calcium-doped ZrO₂ in the polar Pca2_1 phase, Ca on 3.12% of cation sites with compensating V_O on 1.56% of O sites, polar-phase (001) in-plane lattice, ε_∥ = -3%, this phase in its lowest-energy epitaxial orientation, single quasirandom Zr₃₁CaO₆₃ supercell by r2SCAN+rVV10 => mean Bader charge on Ca atoms 1.57 e, mean Bader charge on Zr atoms 2.68 e, mean Bader charge on O atoms -1.34 e
antipolar orthorhombic (Pbca) Hf₀.₅Zr₀.₅O₂ doped with 3.12 cat.% Ca, charge-compensated by oxygen vacancies on 1.56% of the O sites, polar-phase (001) in-plane lattice, ε_∥ = +1%, this phase in its lowest-energy epitaxial orientation, single quasirandom Zr₁₆Hf₁₅CaO₆₃ supercell by r2SCAN+rVV10 => mean Bader charge on Ca atoms 1.58 e, mean Bader charge on Hf atoms 2.73 e, mean Bader charge on Zr atoms 2.69 e, mean Bader charge on O atoms -1.36 e